Simulation summary

Within r²SCAN+rVV10, a rutile RuO$_{2}$(101)/CsCl-type PrHg(111) stack, lattice match 3 is found to have a work of separation of 5.20 J/m², a shortest distance across of 2.25 Å and a contact potential of 2.63 eV. Within r²SCAN+rVV10, a cubic CaTe(100)/tetragonal BAsO$_{4}$(100) stack is found to have a work of separation of 0.316 J/m², a shortest distance across of 2.50 Å and an interface dipole of 0.0417 eV. Within r²SCAN+rVV10, a cubic SrF$_{2}$(110)/orthorhombic BaTiO$_{3}$(100) stack, lattice match 2 is found to have a work of separation of 1.40 J/m², a shortest distance across of 1.99 Å and an interface dipole of -1.16 eV. a rock-salt LiF(100)/defect chalcopyrite ZnAl$_{2}$Se$_{4}$(001) stack, lattice match 2 was studied in r²SCAN+rVV10, where its work of separation equals 0.265 J/m², its shortest distance across equals 1.76 Å and its interface dipole equals -3.10 eV.